r²SCAN+rVV10 predicts that a short-circuited Pt(111)/Hf₀.₅Zr₀.₅O₂(111)/Pt(111) capacitor with the film in the ferroelectric Pca2_1 phase (6 cation planes thick, ordered alloy, fcc Pt strained to fit the film, abrupt single-domain model, polarization counted from cubic fluorite, with W in place of all the outermost cations and 1 O added for each outermost cation at its top interface, polarized away from the top interface) (remark: not checked against measurements; an electrode reconstructed; sensitive to spin; the film became distorted at an interface) has an electric displacement D at the film center of 32.6 μC/cm2. DD-PBE0 on HSE06 geometries gives a Ca_Y center in cubic Y₂O₃ (space group Ia3̄, No. 206) (charge 0, spin 1/2, on the Y site with 6 O at a mean 2.28 Å, about C1 symmetry, nucleus: O with 4 Y at 2.27 to 2.35 Å, 2.82 Å from the atom with the most spin) (remark: a lower, rearranged state exists) a ¹⁷O isotropic hyperfine coupling constant of -9.09 MHz, an A_dip(¹⁷O) (A∥ = A_iso + 2A_dip) of -11.7 MHz, an electric quadrupole interaction constant eQV_zz/h of O-17 of -1.70 MHz and a spin density integrated over the atom's Voronoi cell of 0.068 electrons. r²SCAN+rVV10 predicts that a C atom (in C4H13N2OSn; bonded to 3 H and N; C-N 1.48 Å; one of 2 alike) of the adsorbed product of the step O-Sn(NMe2)3* + H2O → O-Sn(NMe2)2(OH)* + HNMe2 (earlier: Sn(NMe2)4 binds at O-H and loses NMe2 as HNMe2) on a-InGaZnO₄ with OH coverage of 6.9 nm⁻² (coverage 0.86 per nm²) (remark: one small patch, and a learned potential made the glass; the surface is metastable, as it has a lower form; the product may have lower forms) has a bond length d(C-H) of 1.09 Å and a height along the surface normal, measured from the adsorbate-free slab's topmost heavy atom of 1.3 Å. LAK on r²SCAN geometries gives a Ga atom (bonded to 6 O at 1.84 to 2.12 Å) in a-InGaZnO (In:Ga:Zn = 1:4:1) (defect-free, quenched sample 8) (remark: such values missed their lab check; a learned potential made the glass) a nuclear quadrupole coupling constant C_Q of ⁷¹Ga of -26.5 MHz. RPBE on r²SCAN geometries predicts that Ni migration by the vacancy mechanism in Ta2AlC (space group P63/mmc) (on Al's site, paired with a vacancy of Al) (remark: the same calculation in r2SCAN missed its lab check; a lower path may be missing; diffusion in real samples may be far faster) has a Q with thermal equilibrium vacancies (relative to bulk Al) of 3.48 eV. rev-vdW-DF2 predicts that O₃* on dmpd-precovered Ru(0001) (1.3 dmpd/nm²) (1.59 nm² cell, dmpd: 2,4-dimethylpentadienyl) (remark: includes a transfer of charge that depends on the cell, and is probably overstated; an adsorbed state may be short-lived; only a state on top of the layer, and a chemisorbed one may have been missed; it may split as it lands) has a net Bader charge of the adsorbate of -0.54 e, a work-function difference between the surface with and without the adsorbate of 0.96 eV and a highest harmonic wavenumber of the adsorbate of 1009 cm^-1. r²SCAN ΔSCF on r²SCAN+rVV10 geometries gives a C atom (in C6H18N3Zr; bonded to 3 H and N; one of 6 alike) of the adsorbed product of the step O-H* + Zr(NMe2)4 → O-Zr(NMe2)3* + HNMe2 on hydroxylated wurtzite ZnO(0001) (5.6 bridging OH/nm²) (coverage 0.92 per nm²) (remark: not checked against measurements; the slab has an unscreened polarization field; the product may have lower forms) a C 1s core-level binding-energy shift relative to C bonded to 3 H and N in gaseous Zr(NMe2)4, averaged over 8 such atoms of -2.25 eV, an initial-state part of the C 1s shift (relative to C bonded to 3 H and N in gaseous Zr(NMe2)4, a mean over 8 such atoms) of -1.00 eV and a final-state contribution to the C 1s core-level binding-energy shift relative to C bonded to 3 H and N in gas-phase Zr(NMe2)4, averaged over 8 such atoms of -1.25 eV. ωB97X-D3(BJ) predicts that the gas-phase abstraction TiF4 + GeH3 → TiF3 + GeH3F has a Hirshfeld stockholder charge on the first product's titanium atom of 0.78 e, a newly formed Ge–F bond distance in product 2 of 1.75 Å, a Mayer bond index for the Ge-F bond formed in the second product of 0.92 and a Hirshfeld charge at the Ge center of the second product of 0.41 e. dielectric-dependent r²SCAN hybrid on r²SCAN geometries predicts that H interstitial at the P-core 30° Shockley partial dislocation in InP (space group F4̄3m, No. 216) (Burgers vector 1/6⟨112⟩, line along ⟨110⟩, glide plane (111), core structure: glide set, with its core atoms paired along the line, one defect per 16.7 Å of line) (remark: the same calculation in r2SCAN missed its lab check in Si; includes the potential of a charged line, which depends on the cell) has a defect–dislocation binding energy at midgap E_F, q = -1 at the core and q = +1 in the bulk, positive for attraction of 0.88 eV. transition-state theory with Eckart tunneling on PBE0-D3(BJ)//ωB97X-D3(BJ) predicts that the gas-phase protolysis Si(CH3)2(N(CH3)2)(NH2) + NH3 → Si(CH3)(N(CH3)2)(NH2)2 + CH4 (remark: the same calculation in ωB97M-V missed its lab check on rates) has a log10 of the bimolecular rate constant in cm³/(molecule·s) at 100 °C (high-pressure limit) of -40.7, a log10 of the bimolecular rate constant in cm³/(molecule·s) at 200 °C (high-pressure limit) of -35.2, a log10 of the bimolecular rate constant in cm³/(molecule·s) at 300 °C (high-pressure limit) of -31.5 and a log10 of the bimolecular rate constant in cm³/(molecule·s) at 400 °C (high-pressure limit) of -28.9. rev-vdW-DF2 predicts that the reaction Ir(CH2CHCHCH2)(Cp)* → Ir(CH2CHCCH2)(Cp)* + H* on Ir(111) precovered with 5.6 NH per nm² (1.61 nm² cell) (remark: the layer has a lower arrangement that the search missed; counts from the reactant's rearranged layer; the top may be too high, as its layer is in a higher form than the reactant's; the search may have missed a lower arrangement of the layer) has a breaking C-H bond distance at the TS of 1.41 Å, a transition-state imaginary-mode wavenumber with immobile slab atoms, sign dropped of 445 cm^-1, a transition-state net Bader charge of the adsorbate of -0.06 e and an E_ZPE(TS) − E_ZPE(IS) of -0.18 eV. r²SCAN+rVV10 gives the reaction O-H* + Mn(iPr-amd)2 → O-Mn(iPr-amd)* + HiPr-amd (first ligand exchange; iPr-amd = N,N'-diisopropylacetamidinato) on hydroxylated α-Al2O3(0001), with 15.3 bridging OH per nm² (1.37 nm² cell) (remark: crowded by its periodic images) a net Bader charge of the reacting H atom at the saddle point of 0.54 e and a net Bader charge of the reacting Mn atom at the saddle point of 1.47 e. r2SCAN predicts that a Ga atom (bonded to 6 O; 3.93 Å from the defect) at an O vacancy (charge 0; the missing O was bonded to 3 Ga; nearest metals Ga at 1.6 Å, Ga at 1.8 Å, Ga at 2.1 Å, Ga at 3.1 Å and Ga at 3.3 Å) in amorphous Ga2O3 (remark: not checked against measurements; a learned potential made the glass; with the core hole its sign may differ) has an initial-state contribution to the Ga 1s binding energy shift from the average over Ga atoms in the defect-free film of -0.47 eV and a ΔE_B(Ga 1s, initial state) with respect to the same site in the defect-free cell of -0.12 eV. HSE06 predicts that Nb on Hf's site in monoclinic HfO2 (space group P21/c) (in its lowest form at each charge) (remark: the supercell may bias an open shell's anisotropy; not checked against measurements) has a (0/-1) charge transition level above the VBM at -1.5% hydrostatic volume change of 4.584 eV, a (0/-1) charge transition level above the VBM at +1.5% hydrostatic volume change of 4.449 eV, an ε(0/-1) − E_VBM at -2% biaxial (001) strain of 4.725 eV, an ε(0/-1) − E_VBM at +2% biaxial (001) strain of 4.331 eV, a (0/-1) charge transition level above the VBM at -1% strain under uniaxial stress along [100] of 4.574 eV and a (0/-1) charge transition level above the VBM at +1% strain under uniaxial stress along [100] of 4.445 eV. r2SCAN gives an O atom (bonded to 1 In and 2 Ga; 2.56 Å from the defect) at interstitial H (charge -1; as H on metal; nearest metals Ga at 1.9 Å, In at 1.9 Å, Ga at 3.0 Å, Ga at 3.2 Å and Ga at 3.3 Å) in a-InGaZnO (In:Ga:Zn = 2:3:1) (remark: not checked against measurements; a learned potential made the glass; usually not the lowest form at this charge; without the cell's charged background, about 0.2 eV higher per unit of positive charge; with the core hole its sign may differ) an initial-state contribution to the O 1s binding energy shift from the average over O atoms in the defect-free film of 0.02 eV and a ΔE_B(O 1s, initial state) with respect to the same site in the defect-free cell of -0.26 eV. ωB97M-V/SMD//B3LYP-D4 predicts that the solute Ge(OH)F₂-SiH₃ in liquid H2O (before any attack on the bond shown by the dash) has a Ge-Si Wiberg bond order (bond to the leaving group) of 0.90, a net atomic charge of the germanium centre from intrinsic atomic orbitals of 1.45 e, an IAO partial charge of the leaving silicon atom of 0.47 e, an ε_HOMO of -11.091 eV and a LUMO level (possibly a diffuse orbital) of 0.636 eV.